Simulation summary

| Formula | Symmetry | Functional | Magnetic anisotropy constant [MJ/m³] | Magnetic anisotropy energy [meV per magnetic atom] |
|---|---|---|---|---|
| FeGa$_{2}$Pd$_{9}$ | P4/mmm, no. 123 | r²SCAN + SOC | -0.030 | -0.033 |